Relaxed structures from a DFT study of C on Si's site next to Hf on Si's site in SiO2 (P3221)

They can include metastable forms, forms that only their symmetry keeps from distorting, and reference structures, such as a clean host or a free molecule. Many lattices were held, and may come from another functional. Learned potentials proposed many of the starting structures, and made any amorphous part.

A supercell with the defect (1 C, 1 Hf, 96 O and 46 Si atoms, charge +1, net moment 1 μB), relaxed in HSE06:
144
Lattice="-12.2981 4.2602 0 -2.4596 -12.7805 0 7.3788 4.2602 10.8321" pbc="T T T"
Si -10.995 -1.964 0.013
Si -6.089 -1.993 0.015
Si -8.523 2.151 0.113
O -11.86 -6.39 0.427
O -4.682 -10.211 0.636
O -2.183 -6.063 0.583
O -7.068 -6.024 0.642
O -4.618 -1.778 0.638
O -11.95 2.515 0.612
O -9.544 -1.736 0.663
O -7.049 2.366 0.705
O -2.241 -10.815 0.998
O -2.138 -2.492 1.139
O -9.484 -6.832 1.155
O -4.627 -6.767 1.162
O -12.022 -2.454 1.16
O -7.088 -2.494 1.18
O -9.533 1.602 1.249
O -4.59 1.667 1.179
Si -3.714 -10.672 1.821
Si -10.933 -6.645 1.803
Si -6.076 -6.509 1.823
Si -1.192 -6.501 1.784
Si -8.548 -2.26 1.818
Si -3.593 -2.244 1.793
Si -10.997 1.961 1.815
Si -6.033 1.9 1.856
O -1.687 -7.882 2.449
O -9.088 -3.646 2.437
O 0.69 -3.646 2.429
O -1.622 0.678 2.418
O -11.479 -7.961 2.518
O -6.591 -7.883 2.486
O -4.111 -3.599 2.488
O -6.548 0.535 2.524
O -10.987 -5.407 2.824
O -1.181 -5.377 2.94
O -3.489 -1.093 2.921
O -3.562 -9.605 2.983
O -5.996 -5.362 2.951
O -8.49 -1.161 2.996
O 1.377 -1.162 2.962
O -5.946 3.048 2.978
Si -10.055 -4.297 3.549
Si -7.526 -8.553 3.62
Si -2.604 -8.473 3.631
Si -0.211 -4.277 3.604
Si -5.069 -4.229 3.623
Si -7.561 -0.023 3.647
Si -2.556 0.028 3.587
Si -9.999 4.219 3.66
O -8.549 -7.461 4.218
O -11.019 -3.195 4.217
O -8.49 1.149 4.246
O 1.367 1.135 4.243
O -3.562 -7.359 4.271
O -6.016 -3.099 4.279
O -1.103 -3.132 4.292
O -3.488 1.158 4.252
O -9.147 -4.964 4.703
O 0.753 -4.937 4.717
O -1.577 -0.588 4.706
O -1.675 -9.14 4.763
O -4.154 -4.86 4.791
O -9.091 3.613 4.845
O -4.144 3.632 4.804
O -6.682 -0.617 4.859
Si -8.596 -6.324 5.361
Si 1.262 -6.318 5.363
Si -3.645 -6.242 5.435
Si -6.079 -1.984 5.441
Si -1.106 -1.963 5.4
Si -8.546 2.221 5.449
Si -3.615 2.249 5.44
Si 1.296 2.256 5.409
O -7.115 -6.096 5.95
O -9.542 -1.861 5.946
O 0.356 -1.762 6.043
O -4.608 -1.674 6.017
O -2.182 -6.028 6.064
O -7.089 2.42 6.104
O -2.175 2.501 6.105
O 2.753 2.492 6.05
O 0.287 -6.761 6.57
O -4.659 -6.736 6.589
O 2.774 -2.557 6.623
O -7.051 -2.488 6.644
O -2.123 -2.368 6.578
O -4.629 1.705 6.579
O 0.293 1.763 6.568
O -7.1 5.982 6.565
Si -6.159 -6.585 7.155
Si -1.171 -6.521 7.217
Si -8.567 -2.261 7.159
Si 1.313 -2.267 7.241
Si -3.592 -2.147 7.178
Si -1.146 2.01 7.245
Si 3.751 1.99 7.215
Si -6.065 1.957 7.257
O -4.136 -3.51 7.832
O -4.18 4.788 7.775
O -1.672 -7.894 7.887
O -9.039 -3.619 7.872
O 0.782 -3.647 7.878
O -1.637 0.63 7.911
O 3.219 0.628 7.882
O -6.564 0.584 7.986
O -6.22 -5.486 8.34
O 3.688 -5.317 8.256
O -1.12 -5.385 8.359
O -3.57 -1.058 8.37
O 1.371 -1.143 8.398
O -6.014 3.073 8.417
O -1.07 3.126 8.402
O 3.852 3.118 8.366
Si 4.556 -4.173 8.947
Si 2.324 -8.53 9.016
Si -0.183 -4.26 9.012
Si 2.272 0.028 9.041
Si -5.069 4.238 9.005
Si -0.145 4.269 9.05
Si -2.606 0.035 9.05
Hf -5.298 -4.082 9.22
O -1.096 -3.092 9.637
O 3.693 -2.991 9.572
O -5.984 5.398 9.647
O 1.394 -7.39 9.666
O -6.684 -2.662 9.71
O -3.546 1.168 9.695
O 1.322 1.167 9.663
O -1.098 5.396 9.694
O 0.696 -4.911 10.201
O -1.719 -0.626 10.229
O 3.192 -0.544 10.244
O 5.748 3.643 10.165
O -4.115 3.671 10.175
O 0.787 3.662 10.221
O 5.17 -4.872 10.382
O -4.155 -4.942 10.462
C -6.983 -1.861 10.623
Si 1.248 -6.283 10.822
Si -1.133 -2.001 10.818
Si 3.709 -1.948 10.824
Si 6.253 2.25 10.812
